Calculated properties

Calculations on an O atom (neighbours Ga at 1.85 Å (which has 4 O), Zn at 1.93 Å (4 O), In at 2.11 Å (5 O), Zn at 2.41 Å (5 O)) in InGaZnO4 in a low-density amorphous state at 5.53 g/cm³ (quenched structure 2, no defects, broadening of 1 eV, energy axis shifted so the ZnO peak matches experiment) with LAK with a full core hole on r²SCAN geometries (remark: not checked against measurements; a learned potential made the glass) yield a peak cross-section of the O K-edge absorption (1st of 3 peaks) of 0.76 Mb, a peak cross-section of the O K-edge absorption (2nd of 3 peaks) of 0.93 Mb and a peak cross-section of the O K-edge absorption (3rd of 3 peaks) of 0.86 Mb.